- hydroxylated rutile SnO2(110), with 4.7 terminal OH and 4.7 bridging OH per nm², after adsorbing 4.7 HCl per nm², 1.29 nm² cell: r²SCAN+rVV10 (remark: sensitive to the slab's thickness) mean Bader charge of lifted surface O bonded to 1 H from the added atoms, before modification -1.24 e, mean Bader charge after the modification, lifted surface O bonded to 1 H of the added atoms -1.19 e